{"formula": "individual Ru adatom at the Ag(111) B-step with triangular microfacets", "xc": "PBEsol", "remark": "the same calculation in r2SCAN+rVV10 missed its lab check on barriers; the adatom is metastable, as it's lower once it enters or rearranges the surface", "hopping barrier on the upper terrace [eV]": 0.028, "hopping barrier along the step's foot [eV]": 0.500, "barrier for descending the step by a hop, from its upper edge [eV]": 0.802, "Ehrlich-Schwoebel barrier by a hop (descent saddle less terrace saddle) [eV]": 0.718, "barrier for descending the step by exchange, from its upper edge [eV]": 0.002, "Ehrlich-Schwoebel barrier by exchange (descent saddle less terrace saddle) [eV]": -0.082}
{"formula": "one Rh adatom at the A step of Al(111), the step with a square microfacet", "xc": "RPBE", "remark": "the same calculation in r2SCAN+rVV10 missed its lab check on barriers; the adatom is metastable, as it's lower once it enters or rearranges the surface; it may sink or react before it hops", "hopping barrier on the upper terrace [eV]": 0.151, "hopping barrier along the step's foot [eV]": 0.671}